Computed values

Calculations on Cu/Ag(100), single adatom at a close-packed step with r2SCAN+rVV10 yield a nearest-neighbour distance to Ag at the foot of the step of 2.54 Å, a QTAIM charge at the foot of the step of 0.05 e and a magnitude of the Hirshfeld spin moment at the step's foot of 0.00 μB.
Calculations on a single Mo adatom on a 2-ML pseudomorphic Ag film on Mo(110) with r2SCAN+rVV10 (remark: the added element's arrangement is assumed) yield a shortest adatom–Ag bond length at the saddle point of the hop with the lowest activation energy of 2.77 Å, a height above the topmost atom of the clean surface at the saddle point of the lowest-barrier hop of 2.25 Å, a q_Bader(TS), lowest-barrier hop of 0.36 e and a magnitude of the adatom's Hirshfeld magnetic moment (spin only) at the easiest hop's transition state of 4.68 μB.